DFT results

| crystal | symmetry | theory | remark | energy relative to the composition-weighted average of LaZn2In and LaZn2Ga in their Pmma forms [meV/atom] |
|---|---|---|---|---|
| ordered LaZn2In0.5Ga0.5 | Pmm2, orthorhombic | BEEF-vdW | doubtful: it includes the strain energy of another functional's geometry | 11.41 |